{"formula": "gaseous TaF3Cl2", "case": "name: dichlorotrifluorotantalum", "xc": "binary-encounter-Bethe (BEB) theory on Hartree-Fock orbitals with an ωB97M-V threshold", "remark": "not checked against measurements; Hartree-Fock's electronic state may differ from DFT's", "maximum of the total ionization cross section σ_ion(E) for electron collisions [Å²]": 11.4, "electron energy at which the ionization cross section peaks [eV]": 93}
{"formula": "Si(100)-(2×1):H with one H on each dimer atom", "case": "etch step (*Ge)2(*SiH)SiH + H2O2(g) → (*Ge)2SiH(OH) + *SiH(OH) (H2O2 breaking the Si-Si dimer bond; Ge in place of two of the site's Si neighbours), periodic surface cell, 1.18 nm² in area", "xc": "rev-vdW-DF2//r2SCAN+rVV10", "remark": "r2SCAN+rVV10 missed its lab check on barriers; a higher saddle may lie on the way; a lower path may exist; its electronic state is in doubt; other bonds change too; the etchant has already bound at the start; the saddle covers only part of the step; the saddle may be that of another motion", "backward reaction barrier [eV]": 5.24}
{"formula": "H2* on Ir(111) at an acac precoverage of 3.1 nm⁻²", "case": "1.61 nm² cell, acac: acetylacetonate", "xc": "rev-vdW-DF2", "remark": "an adsorbed state may be short-lived; only a state on top of the layer, and a chemisorbed one may have been missed; it may split as it lands; the layer has a lower arrangement that the search missed; the search may have missed a lower arrangement of the layer", "net adsorbate charge (Bader partitioning of the electron density) [e]": 0.00, "ΔΦ_ads [eV]": 0.02, "highest adsorbate normal-mode frequency (harmonic approximation) [cm⁻¹]": 4277}
{"formula": "polar orthorhombic (Pca21) ZrO2 with Dy on 6.25% of the cation sites and compensating vacancies on 1.56% of the O sites", "case": "stress-free, one quasi-random Zr30Dy2O63 cell", "xc": "DFT-LDA", "remark": "not checked against measurements", "bulk modulus (Voigt–Reuss–Hill average) [GPa]": 220, "isotropic aggregate shear modulus, (GV + GR)/2 [GPa]": 100}
{"formula": "amorphous In-Ga-Zn oxide (In:Ga:Zn = 2:3:1)", "case": "Ga atom (bonded to 4 O; 3.46 Å from the defect) at an O vacancy (charge +2; the missing O was bonded to 1 In, 1 Ga and 1 Zn; nearest metals In at 2.8 Å, Zn at 2.9 Å, Ga at 3.1 Å, In at 3.3 Å and Ga at 3.5 Å)", "xc": "r²SCAN", "remark": "not checked against measurements; a learned potential made the glass; includes a lasting rearrangement of the glass; without the cell's charged background, about 0.2 eV higher per unit of positive charge; with the core hole its sign may differ", "Ga 1s binding energy shift without final-state effects, relative to the Ga average in the defect-free film [eV]": -0.40, "Ga 1s binding energy shift without final-state effects, relative to the same atom in the absence of the defect [eV]": 0.16}
{"formula": "SiH2(NHtBu)2 adsorbed on chlorinated monoclinic HfO2(-111), with 2.3 terminal Cl and 6.9 bridging Cl per nm²", "case": "0.76 intact molecules per nm²", "xc": "r2SCAN+rVV10", "remark": "not checked against measurements", "ΔE_ads (negative means binding) [eV]": -0.68}
{"formula": "pristine tungsten (110) substrate", "case": "S atom (bonded to 4 W of the surface) of reacted H2S (split into S (on W) and 2 × H (on W)), adsorbate coverage of 0.88 per nm²", "xc": "r2SCAN ΔSCF on r2SCAN+rVV10 geometries", "remark": "not checked against measurements; other products may be lower", "XPS chemical shift of S 2p3/2 vs. S bonded to 2 H in H2S(g) (adsorbate-free surface work function added) [eV]": -3.43, "initial-state S 2p3/2 CLS vs S bonded to 2 H in H2S(g), after adding Φ of the adsorbate-free surface [eV]": 0.98, "final-state (FS) term of the S 2p3/2 CLS (ref. S bound to 2 H in H2S gas, adsorbate-free surface WF added) [eV]": -4.41}
{"formula": "amorphous InGaZnO4 quenched at 270 K/ps", "case": "Zn atom (bonded to 4 O at 1.93 to 2.12 Å), defect-free, melt-quenched sample 7", "xc": "HSE06 on r2SCAN geometries", "remark": "such values missed their lab check; a learned potential made the glass", "nuclear quadrupole coupling constant C_Q of ⁶⁷Zn [MHz]": 27.0}